Computed values

r2SCAN meta-GGA predicts that Pd5Mg3Lu2 (space group R-3m) has an average volume per atom of 17.7 Å3/atom.
BEEF-vdW gives SnCd2Yb (space group P4/mmm) an average volume per atom of 25.5 Å3/atom.
r2SCAN meta-GGA gives AgNaO (space group I4/mmm) an electron effective mass for density of states calculations of 0.665 m_0, an effective electron mass mn* in the direction of lowest mass of 0.474 m_0, a largest principal value of the conduction-band effective mass tensor of 1.441 m_0, a CB to CB+1 separation ΔE at the CBM k-point of 1.52 eV, a hole density-of-states effective mass of 4.113 m_0 and an effective hole mass mh* along the direction of smallest mass of 2.617 m_0.
a calculation of effective masses (r2SCAN on HSE06+D3's structure, without spin-orbit coupling) predicts that 2H-SnS2 (space group P-3m1) has an abs(Ev↑ − Ev↓) of 0.00 eV.